First-principles data

1. clean NiAl(110), C atom (bonded to H and 2 C; one of 3 alike) of intact adsorbed pyridine, surface coverage 1.08 nm⁻²: r²SCAN ΔSCF on r²SCAN+rVV10 geometries (remark: not checked against measurements) initial-state part of the C 1s shift (relative to C bonded to H and 2 C in gaseous pyridine, a mean over 3 such atoms, after adding the adsorbate-free surface's work function) 1.74 eV
2. clean β-Ga2O3(010) surface, C atom (in C4F5; bonded to F and C, and to O of the surface) of reacted hexafluorobutadiene (split into F (on Ga) and C4F5 (on Ga and O)), surface coverage 0.73 nm⁻²: r²SCAN ΔSCF on r²SCAN+rVV10 geometries (remark: not checked against measurements; the surface is metastable, as it has a lower form; other products may be lower) C 1s BE shift due to initial-state effects (ref. C bound to 2 F and C in C4F6 vapour) 0.73 eV
3. bare bixbyite Y2O3(111), C atom (in C5HF6O2; bonded to 3 F and C; one of 2 alike) of reacted hexafluoroacetylacetone (enol) (split into C5HF6O2 (on Y) and H (on O)), coverage 0.52 per nm²: r²SCAN ΔSCF on r²SCAN+rVV10 geometries (remark: not checked against measurements; other products may be lower) initial-state part of the C 1s shift (relative to C bonded to 3 F and C in gaseous Hhfac, a mean over 2 such atoms) 0.28 eV
4. bare Al(111) slab, C atom (bonded to 3 H and N; one of 8 alike) of intact adsorbed Hf(NMe2)4, surface coverage 0.91 nm⁻²: r²SCAN ΔSCF on r²SCAN+rVV10 geometries (remark: not checked against measurements) initial-state part of the C 1s shift (relative to C bonded to 3 H and N in gaseous Hf(NMe2)4, a mean over 8 such atoms, after adding the adsorbate-free surface's work function) 1.04 eV
5. bare Si0.5Ge0.5(100), with buckled dimers (p(2×2)), C atom (bonded to H, 2 C and O) of intact adsorbed iPrOH, coverage 0.82 per nm²: r²SCAN ΔSCF on r²SCAN+rVV10 geometries (remark: not checked against measurements; one random arrangement of the alloy) initial-state part of the C 1s shift (relative to C bonded to H, O and 2 C in gaseous iPrOH) 1.99 eV
6. clean β-Si3N4(0001) surface, C atom (bonded to H, 2 C and Hf) of intact adsorbed HfCp(NMe2)3, surface coverage 0.67 nm⁻²: r²SCAN ΔSCF on r²SCAN+rVV10 geometries (remark: not checked against measurements; the surface is metastable, as it has a lower form; partly dissociated, with a bond stretched by over 18%; at best metastable, as a reacted form is lower) initial-state part of the C 1s shift (relative to C bonded to H, 2 C and Hf in gaseous HfCp(NMe2)3) 1.07 eV
7. clean MgO(100), C atom (in C4F5; bonded to 2 F and C) of reacted hexafluorobutadiene (split into C4F5 (on Mg and O) and F (on Mg)), surface coverage 0.71 nm⁻²: r²SCAN ΔSCF on r²SCAN+rVV10 geometries (remark: not checked against measurements; other products may be lower) C 1s BE shift due to initial-state effects (ref. C bound to 2 F and C in C4F6 vapour) -0.79 eV
8. nitrided SiO2 film on the polar 4H-SiC surfaces, C atom (bonded to 1 H at 1.11 Å and 3 Si at 1.86 to 1.90 Å; bonded to the added H; 1.1 Å into the 4H-SiC from the interface at the C face (000-1) of 4H-SiC) at interstitial H (charge 0; spin moment 1 μB; 2.1 Å into the 4H-SiC from the interface at the C face (000-1) of 4H-SiC) in a stack: PBEsol ΔSCF on HSE06 geometries (remark: atoms' shifts narrowly missed their lab check; one small model of the interface) C 1s ΔBE, initial-state part (with defect minus without, same atom) -2.03 eV, final-state contribution to the C 1s core-level shift relative to the same atom without the defect -0.02 eV
9. bare TiN(100), C atom (in C3H7O; bonded to H, O and 2 C) of the adsorbed product of the step Ti(OiPr)4 → Ti(OiPr)3* + OiPr*, coverage 0.86 per nm²: r²SCAN ΔSCF on r²SCAN+rVV10 geometries (remark: not checked against measurements; not fully relaxed in its magnetic state; the product may have lower forms) initial-state part of the C 1s shift (relative to C bonded to H, O and 2 C in gaseous Ti(OiPr)4, after adding the adsorbate-free surface's work function) 0.26 eV
10. hydroxylated m-ZrO2(-111) at a bridging OH coverage of 4.5 nm⁻², C atom (in C12H10Co2O6; bonded to O and Co; one of 5 alike) of reacted dicobalt hexacarbonyl tert-butylacetylene (rearranged), surface coverage 0.75 nm⁻²: r²SCAN ΔSCF on r²SCAN+rVV10 geometries (remark: not checked against measurements; other products may be lower) initial-state part of the C 1s shift (relative to C bonded to O and Co in gaseous CCTBA, a mean over 6 such atoms) 0.33 eV
11. aluminum nitride (AlN), (C_{N} + C_{N}) complex, charge 0, atom: C with 4 Al at 1.94 to 2.13 Å, part of the defect: r²SCAN ΔSCF (remark: such values missed their lab check) C 1s BE shift due to initial-state effects, relative to the C-on-N defect at q = -1 2.99 eV
12. silanol-terminated SiO2 (α-cristobalite, (101) face) with 4.9 single ≡Si–OH sites per nm², C atom (in C6H18SbSi2Sn; bonded to 3 H and Si; one of 6 alike) of the adsorbed product of the step O-SnCl* + Sb(SiMe3)3 → O-Sn(Sb(SiMe3)2)* + SiMe3Cl (earlier: SnCl2 binds at O-H and loses Cl as HCl), surface coverage 0.61 nm⁻²: r²SCAN ΔSCF on r²SCAN+rVV10 geometries (remark: not checked against measurements; the product may have lower forms) initial-state part of the C 1s shift (relative to C bonded to 3 H and Si in gaseous Sb(SiMe3)3) 0.33 eV
13. bare Cu(111), C atom (bonded to 3 H and C; one of 12 alike) of intact adsorbed Hf(OtBu)4, coverage 0.67 per nm²: r²SCAN ΔSCF on r²SCAN+rVV10 geometries (remark: not checked against measurements) initial-state part of the C 1s shift (relative to C bonded to 3 H and C in gaseous Hf(OtBu)4, after adding the adsorbate-free surface's work function) 1.13 eV
14. bare Ir(111) slab, C atom (in a molecule with no bond to the surface; bonded to 3 H and Si; one of 6 alike) of intact adsorbed SiMe3(NHSiMe3), surface coverage 0.98 nm⁻²: r²SCAN ΔSCF on r²SCAN+rVV10 geometries (remark: not checked against measurements; at best metastable, as a reacted form is lower) initial-state part of the C 1s shift (relative to C bonded to 3 H and Si in gaseous SiMe3(NHSiMe3), after adding the adsorbate-free surface's work function) 0.77 eV
15. pristine α-Al2O3(1-102), C atom (in C5H7O2; bonded to O and 2 C; one of 2 alike) of reacted acetylacetone (enol) (split into C5H7O2 (on Al) and H (on O)), surface coverage 0.82 nm⁻²: r²SCAN ΔSCF on r²SCAN+rVV10 geometries (remark: not checked against measurements; other products may be lower) initial-state part of the C 1s shift (relative to C bonded to O and 2 C in gaseous Hacac, C-O 1.25 Å, C-C 1.43 to 1.50 Å) 0.59 eV
16. bare hexagonal La2O3(0001), C atom (bonded to O and 2 C) of intact adsorbed hexafluoroacetylacetone (enol), coverage 0.83 per nm²: r²SCAN ΔSCF on r²SCAN+rVV10 geometries (remark: not checked against measurements) initial-state part of the C 1s shift (relative to C bonded to O and 2 C in gaseous Hhfac, 1.31, 1.36 and 1.52 Å from its heavy neighbours) -1.58 eV